Simulation summary

## Br5 N2 P1 (P1)
rev-vdW-DF2 results
remark: doubtful
mean electron effective mass: 1.43 electron masses

## Au2 La1 Si2 (P4/nmm)
GGA-PBEsol results
density of states within about 0.2 eV of the Fermi level: 0.296 states/eV per atom
shear modulus (Hill average): 45.18 GPa
Young's modulus (Hill average): 120.6 GPa
elastic constant C11: 165.1 GPa
elastic constant C12: 96.62 GPa
elastic constant C13: 98.78 GPa